Simulation summary

With PBE0-D3(BJ)//ωB97X-D3(BJ), we obtain for the gas-phase ion-pair formation e⁻ + Ta(OEt) → Ta⁺ + OEt⁻ + e⁻ (remark: not checked against measurements; an atom's spin-orbit lowering may be too small) a thermochemical reaction threshold ΔE(0 K) of 10.20 eV. With HSE06-D3(BJ)//r2SCAN+rVV10 with a ωB97M-V cluster correction, we obtain for the etch step (*O)Si(OH)3 + H2O(g) → *OH + Si(OH)4(g) (H2O breaking the last Si-O back bond, with a neighbouring group of the surface as the proton's relay; once the site has reacted with 2 H2O) on amorphous SiO2 with a surface OH density of 4.1 nm⁻² (Si site with initial Si-O bond lengths of 1.61, 1.61, 1.63 and 1.65 Å, cleavage of the 1.63 Å bond, 1.45 nm² surface cell) (remark: r2SCAN+rVV10 missed its lab check on barriers; one patch of a glass that a learned potential made; one site of one small amorphous model; the surface is metastable, as it has a lower form) an activation energy from the adsorbed state of 1.57 eV, a transition-state energy relative to the separated reactants of 0.89 eV, a reverse activation energy relative to the adsorbed products of 1.12 eV and an overall activation energy (maximum energy rise from any state to any later state, desorption included) of 1.57 eV. Calculations on a metal-ferroelectric-metal stack of (001)-oriented P4mm PbTiO3 and Pt(001) electrodes at zero bias (17 cation planes thick, ending in TiO2, fcc Pt strained to fit the film, abrupt single-domain model, with Hf in place of all the outermost cations at its top interface, polarized toward the top interface, at the interface that the polarization points away from) with r2SCAN+rVV10 (remark: not checked against measurements) yield an interplanar distance from the film's interfacial cation layer to the nearest electrode plane of 2.38 Å, a vertical buckling in the electrode's terminating layer at the interface of 0.00 Å, a QTAIM charge per unit area on the closer half of the electrode of 1.83 e/nm², an average net Bader charge of the outermost O in the film of -1.08 e and a maximum protrusion of film oxygen beyond the film's outermost cations of 0.33 Å. Calculations on the isolated neutral Ti–Ag diatomic system (pair energy minus the sum of the isolated-atom energies, lowest state found) with scalar-relativistic r2SCAN (remark: not checked against measurements; r2SCAN's free Ti atom has a configuration that isn't the lowest in CCSD(T)) yield an interatomic potential at 0.9 Å of 198.1 eV, an interatomic potential at 1 Å of 124.7 eV, an interatomic potential at 1.1 Å of 79.88 eV, an interatomic potential at 1.2 Å of 51.49 eV, an interatomic potential at 1.3 Å of 33.14 eV and an interatomic potential at 1.4 Å of 21.23 eV. Calculations on V_O with added Cl near the a-SiO2/a-InGaZnO4 interface (model 2) (at a depth of 3.2 Å in amorphous InGaZnO4 from interface 1) with r2SCAN (remark: one site in one model; a nearby site is lower; a lower state of another sort isn't counted; a lower structure may be missing; not checked against measurements) yield a binding energy of Cl relative to a free Cl atom (positive if bound), Fermi level at the VBM of amorphous InGaZnO4 of 2.51 eV and a binding energy of Cl relative to a free Cl atom (positive if bound), Fermi level at midgap of amorphous InGaZnO4 of 3.27 eV. With binary-encounter-Bethe (BEB) theory on Hartree-Fock orbitals with an ωB97M-V threshold, we obtain for gaseous PdCp(OH) (name: (cyclopentadienyl)(hydroxo)palladium) (remark: not checked against measurements; Hartree-Fock's electronic state may differ from DFT's; a ground state's spin is unsure) a maximum total electron ionization cross section σ_max of 17.0 Å² and an incident electron energy at maximum ionization cross section of 82 eV. Calculations on the point defect Ru_Si in diamond cubic silicon (Fd-3m) (charge 0, atom: Si with 1 Ru at 2.32 Å and 3 Si at 2.37 Å, 2.3 Å from the defect) with HSE06 ΔSCF on r2SCAN geometries (remark: such values missed their lab check; one k-point can split like atoms by about 0.3 eV; the frozen core may make Si's shifts 10 to 20% too large) yield a ΔBE(Si 2p) vs. defect-free bulk of -0.20 eV. With HSE06 (partly with r2SCAN force constants) + T-matrix and Boltzmann transport, we obtain for As on In's site in bixbyite In2O3 (Ia-3) (S6-symmetric In site, charge +2, no free-carrier scattering, 1e20 defects/cm³) (remark: the same calculation in r2SCAN missed its lab check on dopants that give free carriers; the defect's scattering is probably a little low) a mean phonon-defect scattering rate at 0.5 THz (force-constant perturbation only) of 0.011 ns⁻¹, a mean phonon-defect scattering rate at 1 THz (force-constant perturbation only) of 0.17 ns⁻¹, a mean phonon-defect scattering rate at 1.5 THz (force-constant perturbation only) of 0.94 ns⁻¹, a mean phonon-defect scattering rate at 2 THz (force-constant perturbation only) of 3.3 ns⁻¹, a mean phonon-defect scattering rate at 3 THz (force-constant perturbation only) of 37 ns⁻¹ and a mean phonon-defect scattering rate at 4 THz (force-constant perturbation only) of 86 ns⁻¹. Calculations on F hopping between interstitial positions in hexagonal Ru (ruthenium metal) (P6_3/mmc) (at the highest-energy saddle point for 3D diffusion, F coordinated by 3 Ru) with r2SCAN yield a lower vibrational energy ħω of F perpendicular to the migration path (host atoms fixed) of 74 meV and an upper local-mode energy ħω_⊥ of fluorine transverse to the path (frozen host) of 75 meV. With r2SCAN, we obtain for Na on Zn's site next to a vacancy of O in wurtzite ZnO (P63mc) (charge +1, atom: Zn with 3 O at 1.88 to 1.89 Å, 2.5 Å from the defect) a Zn Bader charge q (ground state) of 1.19 e and a Δq_Bader(Zn) relative to the pristine bulk of -0.08 e. Calculations on a freestanding 1.16 nm thick membrane with (100) surface orientation, made of tetragonal TaP (tantalum phosphide) (I4_1md) (7-monolayer film, J ∥ [001], 300 K) with PBEsol on rescaled r2SCAN geometries (remark: not checked against measurements) yield a Sharvin conductance per unit width of 2.00 G₀/nm, a ballistic conductance normalised to cross-sectional area of 0.134 ×10¹⁵ S/m², a ballistic conductance per unit area normalised by its bulk value of 5.55, a σ/σ_bulk (same constant τ) of 3.17 and a majority-spin ballistic conductance fraction G_maj/(G_maj + G_min) of 56 %. With rev-vdW-DF2, we obtain for BC adsorbed on Al/Ni-terminated NiAl(110) a minimum adsorbate–surface B–Ni distance of 1.99 Å, a minimum adsorbate–surface B–Al distance of 2.19 Å, a minimum adsorbate–surface C–Ni distance of 1.94 Å, a minimum adsorbate–surface C–Al distance of 2.01 Å and a B–C bond distance in the adsorbate of 1.46 Å.